Computed values

Crystal & Space group & System & Functional & Result & expt. \\
\hline
AlSb & - & film, in (11-20) orientation,, approximately 11 Å thick & DFT (PBEsol) & lattice constant a 7.159 Å; lattice constant b 7.533 Å; mean distance to the nearest neighbour 2.645 Å; height between the outermost atoms 9.112 Å & - \\
Ni2In-type NiMnGe & - & - & DFT (PBE) & lattice constant a 4.079 Å; lattice constant c 5.262 Å; density 8.158 g/cm³; mean distance to the nearest neighbour 2.447 Å; shortest distance between two atoms 2.355 Å & a = 4.06 Å (NiAs type) \\
4H-SiC & #186 & (0001) biaxial strain, ε∥ = +1.2% & DFT (PBE) & lattice constant a 3.131 Å; lattice constant c 10.13 Å & unstrained SiC (4H, P63mc): a = 3.08 Å (may contain about 1 at% Al, X-ray diffraction) \\
FeZr2B2 & #127 & - & DFT (PBE) & lattice constant a 6.072 Å; lattice constant c 3.444 Å & - \\